We ran r²SCAN on SrCuAs (space group P-6m2) and found that its lattice constant a is 4.208 Å, its lattice constant c is 4.389 Å, its density is 5.576 g/cm³, its mean distance to the nearest neighbour is 2.711 Å and its shortest distance between two atoms is 2.430 Å.
We ran r²SCAN on β-BiFeO3 (remark: not the ground state) and found that its net moment is 1.00 μB per atom. When BiFeO3 (perovskite) is measured, the saturation moment per atom is 0.01 μB (in a saturating field, 5 K, weak ferromagnetism of canted antiferromagnet, epitaxial film, SQUID magnetometry).
We ran r²SCAN on the (010) Hf2ZnSi surface (space group #11) (9.2 Å slab) and found that its density of states within about 0.2 eV of the Fermi level is 0.779 states/eV per atom.
When FrMnO6At (space group P312) is calculated with r²SCAN (remark: not the ground state), the lattice constant a is 5.191 Å and the lattice constant c is 7.025 Å.